DFT results

PBEsol run on SnCd5S4Te2 (P3m1) (remark: without LO-TO splitting) finished: highest phonon wavenumber at q = 0 (without LO–TO splitting) = 279 cm^-1